First-principles data

LiMgFeO3 in Imm2, [001] axis strained by +1.5%, remaining dimensions unchanged by HSE06 => largest spin moment on one atom 4.167 μB
CuInSi2O6 in R3, -0.5% biaxial strain in the (0001) plane by LAK => calculated band gap 0.85 eV